First-principles data

Compound & System & Theory & Remark & Thermochemical onset at 0 K [eV] \\
\hline
the gas-phase dissociative electron attachment e⁻ + ZrH2F → ZrHF⁻ + H & - & B2GP-PLYP-D3(BJ)//ωB97X-D3(BJ) & not checked against measurements; spin-contaminated & 2.37 \\
the gas-phase ion-pair formation e⁻ + IrCl(NH2) → Ir(NH2)⁺ + Cl⁻ + e⁻ & - & r²SCAN-D4//ωB97X-D3(BJ) & not checked against measurements; a ground state's spin is unsure & 8.59 \\
the gas-phase dissociative ionization e⁻ + MeOCH2CH2OMe → CH3OCHCH2OCH3⁺ + H + 2 e⁻ & parent molecule: 1,2-dimethoxyethane & r²SCAN-D4//ωB97X-D3(BJ) & - & 10.19 \\
gas-phase dissociative electron attachment e⁻ + RhCp → Rh + Cp⁻ & - & PBE0-D3(BJ)//ωB97X-D3(BJ) & not checked against measurements; a ground state's spin is unsure; an atom's spin-orbit lowering may be too small & 1.35 \\
gas-phase dissociative electron attachment e⁻ + Al(SiMe3)Cl2 → AlCl2 + SiMe3⁻ & - & ωB97M-V//ωB97X-D3(BJ) & not checked against measurements & 2.25 \\
dissociative electron attachment to gas-phase InF$_3$(CO) producing InF$_3$⁻ and CO & - & PBE0-D3(BJ)//ωB97X-D3(BJ) & not checked against measurements & -2.01 \\
the gas-phase dissociative ionization e⁻ + AlCl3(PMe3) → AlCl2(PMe3)⁺ + Cl + 2 e⁻ & - & r²SCAN-D4//ωB97X-D3(BJ) & not checked against measurements & 10.91 \\
gas-phase dissociative electron attachment e⁻ + SiMe3(iPr) → SiMe2(iPr)⁻ + CH3 & - & r²SCAN-D4//ωB97X-D3(BJ) & not checked against measurements & 2.79 \\
gas-phase dissociative ionization e⁻ + SiCl3(OPh) → SiCl3⁺ + OPh + 2 e⁻ & - & B2GP-PLYP-D3(BJ)//ωB97X-D3(BJ) & not checked against measurements; spin-contaminated & 12.21 \\
NH$_2$⁺ + B + 2e⁻ fragmentation channel of gas-phase B(NH$_2$) under electron ionization & - & ωB97M-V//ωB97X-D3(BJ) & not checked against measurements & 16.81 \\
gas-phase dissociative ionization e⁻ + n-C5H12 → CH3CHCH2CH2CH3 + H⁺ + 2 e⁻ & parent molecule: pentane & B2GP-PLYP-D3(BJ)//ωB97X-D3(BJ) & this method's mean absolute error is over its lab check's limit & 17.66 \\
the gas-phase dissociative electron attachment e⁻ + ZnMe(StBu) → Zn(StBu)⁻ + CH3 & - & ωB97M-V//ωB97X-D3(BJ) & not checked against measurements & 1.45 \\
gas-phase electron-impact dissociative ionization e + W(C$_2$H$_4$)(CO)$_5$ → W(C$_2$H$_4$)(CO)$_4$⁺ + CO + 2e & - & B2GP-PLYP-D3(BJ)//ωB97X-D3(BJ) & not checked against measurements & 9.60 \\
the gas-phase dissociative electron attachment e⁻ + GeH3(NMe2) → GeH3⁻ + NMe2 & - & r²SCAN-D4//ωB97X-D3(BJ) & not checked against measurements & 1.15 \\
gas-phase dissociative ionization e⁻ + S(OH)(OEt) → S(OEt)⁺ + OH + 2 e⁻ & - & PBE0-D3(BJ)//ωB97X-D3(BJ) & not checked against measurements & 11.64 \\
gas-phase dissociative ionization e⁻ + Cu(NH2)(acac) → Cu(NH2)⁺ + acac + 2 e⁻ & acac: acetylacetonato & B2GP-PLYP-D3(BJ)//ωB97X-D3(BJ) & not checked against measurements & 10.61 \\